Computed values

Compound & Space group & Case & Method & Distance from the Zr atom to its nearest neighbour, P (charge +1) [Å] & Displacement of the Zr atom from the lattice site (charge +1) [Å] & Distance from the Zr atom to its nearest neighbour, P (charge 0) [Å] & Displacement of the Zr atom from the lattice site (charge 0) [Å] \\
\hline
InAl3P4 & P-43m & Zr on In's site, an ordered alloy & r2SCAN & 2.54 & 0.01 & 2.54 & 0.01 \\